- clean monoclinic HfO$_2$(-111) surface, band of the antisymmetric Hf-O stretch of O bonded to two Hf (one mode per cell) at the reacting site after the step HfCl3* → HfCl2* + Cl* (earlier: HfCl4 dissociates at its bond to Cl), slab model with a cell area of 1.3 nm²: rev-vdW-DF2 (remark: not checked against measurements; the product may have lower forms) infrared intensity (per cell, field normal to the surface) 120 km/mol